Computed values

[vdW-DF-cx] NbGeP (#129) (remark: doubtful: it includes the strain energy of another functional's geometry): formation energy from the elements = -0.56 eV atom⁻¹
[PET-MAD-S 1.6 (machine-learned potential)] Ge₃Si₂C₃ (#42): formation energy from the elements = 0.32 eV atom⁻¹
[MS-B86bl] TlKHgTe (#216): formation energy from the elements = -0.48 eV atom⁻¹
[HSE06] Na₃Ba₃AsSb₂ (#189): formation energy from the elements = -0.99 eV atom⁻¹
[PBEsol] RbPN₂ (#140): formation energy from the elements = 0.12 eV atom⁻¹
[PET-OMat-S (machine-learned potential)] InGa4PSb4 (R3m): formation energy from the elements = -0.11 eV atom⁻¹
[optB86b-vdW] ordered InAs₀.₈Sb₀.₂ (#160): formation energy from the elements = -0.14 eV atom⁻¹
[r2SCAN+D3(BJ)-ATM] K₄OBrI (#107): formation energy from the elements = -1.70 eV atom⁻¹
[mBEEF] Hf₂WSn₃ (#166): formation energy from the elements = 0.19 eV atom⁻¹
[PET-OMat-S (machine-learned potential)] ordered Hg₀.₅Zn₀.₅S (#8): formation energy from the elements = -0.46 eV atom⁻¹
[r2SCAN] IrRhAgGa (#216): formation energy from the elements = -0.01 eV atom⁻¹
[BEEF-vdW] Nb6Al2InC3 (Cm): formation energy from the elements = -0.51 eV atom⁻¹
[PET-OMat-S (machine-learned potential)] PdCuZn₄ (#12): formation energy from the elements = -0.23 eV atom⁻¹
[HSE06+D3(BJ)] CdGa2Te4 (R-3m): formation energy from the elements = -0.33 eV atom⁻¹
[PET-MAD-S 1.6 (machine-learned potential)] Cd₂GeSe₄ (#82): formation energy from the elements = -0.57 eV atom⁻¹
[r2SCAN] SrRuNiSi₂ (#119): formation energy from the elements = -0.66 eV atom⁻¹